DFT results

PBE predicts that a neutral N vacancy in TiN (space group P63/mmc) (36-atom cell, N-rich) (remark: doubtful: it includes the strain energy of another functional's geometry) has a formation energy E$_{f}$ of 2.47 eV.

rSCAN predicts that a neutral vacant mercury site (Va$_{Hg}$) (site 4 of 4) in Hg$_{4}$ZnTe$_{5}$ (space group Cm, No. 8) (30-atom cell, from the pure elements) (remark: doubtful: it includes the strain energy of another functional's geometry) has a formation energy E$_{f}$ of 1.71 eV.

MACE-MPA-0 (machine-learned potential) predicts that a neutral tellurium-on-bismuth antisite defect (Te$_{Bi}$) in Bi$_{2}$O$_{2}$Te (space group I4/mmm, No. 139) (25-atom cell, from the pure elements) has a formation energy E$_{f}$ of 1.87 eV.

PBE+D3 predicts that a neutral mercury-on-cadmium antisite defect (Hg$_{Cd}$) (site 3 of 3) in Cd$_{3}$HgS$_{4}$ (space group P3m1, No. 156) (32-atom cell, from the pure elements) (remark: doubtful: it includes the strain energy of another functional's geometry) has a formation energy E$_{f}$ of 0.57 eV.

PBE predicts that neutral hydrogen in an interstitial position (H$_{i}$) in Cs$_{2}$AgInBr$_{6}$ (space group I4/mmm, No. 139) (30-atom cell, from the pure elements) has a formation energy E$_{f}$ of 0.89 eV.

MACE-MPA-0 (machine-learned potential) gives a neutral vacant nitrogen site (Va$_{N}$) (next to 1 Ga and 5 Sc) in Sc$_{3}$InGaN$_{5}$ (space group Cm, No. 8) (30-atom cell, from the pure elements) a formation energy E$_{f}$ of 3.05 eV.

PBEsol gives a neutral vacant aluminum site (Va$_{Al}$) (site 2 of 3) in Al$_{5}$InN$_{6}$ (space group P2/m, No. 10) (24-atom cell, from the pure elements) a formation energy E$_{f}$ of 7.16 eV.

PBEsol gives a neutral vacant titanium site (Va$_{Ti}$) (site 1 of 2) in HfTi$_{3}$N$_{4}$ (space group P4/mmm, No. 123) (32-atom cell, from the pure elements) a formation energy E$_{f}$ of 3.28 eV.

PBE predicts that a neutral vacant tantalum site (Va$_{Ta}$) (site 1 of 3) in Ta$_{3}$Al$_{5}$ (space group P4/mmm, No. 123) (32-atom cell, Al-rich) has a formation energy E$_{f}$ of 1.39 eV.

MACE-MPA-0 (machine-learned potential) predicts that a neutral P-on-As antisite in CuPt-ordered Ga2PAs (space group R3m) (28-atom cell, from the pure elements) has a formation energy E$_{f}$ of -0.20 eV.

LDA gives a neutral vacant nitrogen site (Va$_{N}$) (site 1 of 4) in YInSc$_{4}$N$_{6}$ (space group Cmmm, No. 65) (24-atom cell, from the pure elements) a formation energy E$_{f}$ of 2.25 eV.

r2SCAN gives neutral oxygen in an interstitial position (O$_{i}$) in TaC (space group I4/mmm, No. 139) (under -1.6% of biaxial strain in the (001) plane, 32-atom cell, C-rich) (remark: doubtful: it includes the strain energy of another functional's geometry) a formation energy E$_{f}$ of 2.42 eV.

PBE+D3(BJ) gives a neutral vacant tungsten site (Va$_{W}$) (next to 3 S and 3 Se) in W$_{2}$S$_{3}$Se (space group P3m1, No. 156) (24-atom cell, from the pure elements) a formation energy E$_{f}$ of 5.39 eV.

PET-OMat-S (machine-learned potential) predicts that a neutral W vacancy (site 1 of 2) in NbW2MoSi8 (space group P2/m) (24-atom cell, from the pure elements) has a formation energy E$_{f}$ of 3.68 eV.

PBE predicts that neutral carbon in an interstitial position (C$_{i}$) in hP12-WB$_{2}$ (space group P6$_{3}$/mmc, No. 194) (48-atom cell, B-rich) has a formation energy E$_{f}$ of 5.08 eV.

PBEsol predicts that a neutral Al vacancy (site 2 of 2) in Al4C3 (space group C2/m) (under +1.2% of biaxial strain in the (11-20) plane, 28-atom cell, Al-rich) (remark: doubtful: it includes the strain energy of another functional's geometry) has a formation energy E$_{f}$ of 4.78 eV.

PBE predicts that a neutral vacant copper site (Va$_{Cu}$) in MgCu$_{2}$ Laves phase (24-atom cell, Mg-rich) has a formation energy E$_{f}$ of 0.88 eV.

LDA predicts that a neutral selenium-on-tin antisite defect (Se$_{Sn}$) in a sheet of SnSe$_{2}$ (36-atom cell, Sn-rich) (remark: doubtful: it includes the strain energy of another functional's geometry) has a formation energy E$_{f}$ of 1.91 eV.

MACE-MPA-0 (machine-learned potential) gives a neutral vacant silicon site (Va$_{Si}$) in hexagonal Ta$_{5}$Si$_{3}$ (space group P6$_{3}$/mcm, No. 193) (32-atom cell, Ta-rich) a formation energy E$_{f}$ of 1.74 eV.

LDA predicts that a neutral Ti vacancy in TiSi (space group Cmmm) (32-atom cell, Si-rich) (remark: doubtful: it includes the strain energy of another functional's geometry) has a formation energy E$_{f}$ of 0.95 eV.

MACE-MPA-0 (machine-learned potential) gives a neutral H interstitial in InAu7O4 (space group C2/m) (36-atom cell, from the pure elements) a formation energy E$_{f}$ of -0.03 eV.

PBE predicts that a neutral Pt interstitial in PtCo2Si6 (space group Immm) (36-atom cell, from the pure elements) has a formation energy E$_{f}$ of 0.49 eV.

r2SCAN+D4 predicts that a neutral aluminum-on-gallium antisite defect (Al$_{Ga}$) in Ag$_{2}$AlGaS$_{4}$ (space group I$\bar{4}$, No. 82) (32-atom cell, from the pure elements) (remark: doubtful: it includes the strain energy of another functional's geometry) has a formation energy E$_{f}$ of -1.13 eV.

r2SCAN gives a neutral vacant oxygen site (Va$_{O}$) (site 3 of 8) in MgZn$_{7}$O$_{8}$ (space group Pm, No. 6) (32-atom cell, from the pure elements) a formation energy E$_{f}$ of 4.23 eV.